DFT results

trigonal CsAlMo2O8 (P-3m1, No. 164) by r2SCAN -> electrons per atom (filled shells, O 2p) 4.8, band centre from the valence band top (filled shells, O 2p) -2.04 eV